Calculated properties

crystal & case & method & remark & molecular adsorption energy (negative if bound) [eV] \\
\hline
non-crystalline HfO$_2$ with 6.7 surface OH groups per square nanometer & HfCl4 adsorbed on a full inhibitor layer of p-toluidine (bound by toluidine + OH* → C7H8N* + H2O; 4.2 per nm²), 1.19 nm² cell & r2SCAN+rVV10 & not checked against measurements; one patch of a glass that a learned potential made & -0.39 \\
non-crystalline SiO$_2$ with 4.1 surface OH groups per square nanometer & bis(hexafluoroacetylacetonato)copper adsorbed on a full inhibitor layer of (dimethylamino)trimethylsilane (bound by SiMe3(NMe2) + H* → SiC3H9* + C2H7N; 2.8 per nm²), less one molecule per cell,, 1.45 nm² cell & ωB97M-V//r2SCAN+rVV10 & not checked against measurements; one patch of a glass that a learned potential made; the slab has a lower form & -1.03 \\
clean copper (111) surface & H2 adsorbed on a full inhibitor layer of thiophene (bound by thiophene → C4H3S* + ½ H2; 4.7 per nm²), 1.48 nm² cell & rev-vdW-DF2//r2SCAN+rVV10 & r2SCAN+rVV10 missed its lab check on layers' densities and losses & -0.05 \\
(2×1)-O/W(110) with 1/2 ML of O at 3-fold sites & bis(ethylcyclopentadienyl)ruthenium adsorbed on a full inhibitor layer of (dimethylamino)trimethylsilane (bound by SiMe3(NMe2) → SiC3H9* + C2H6N*; 1.2 per nm²), 1.70 nm² cell & optB88-vdW//r2SCAN+rVV10 & not checked against measurements & -1.30 \\
O-terminated TiN(111) with 1 ML O on the sites of the next N layer and H on 1/3 of the O atoms & methoxo(methyl)bis(methylcyclopentadienyl)hafnium adsorbed, 1.62 nm² cell & optB88-vdW//r2SCAN+rVV10 & not checked against measurements & -1.40 \\
clean ruthenium (0001) surface & tetrakis(tert-butoxo)hafnium adsorbed on a full inhibitor layer of (dimethylamino)trimethylsilane (bound by SiMe3(NMe2) → SiC5H14N* + ½ H2; 1.9 per nm²), 1.57 nm² cell & r2SCAN+rVV10 & not checked against measurements & -0.80 \\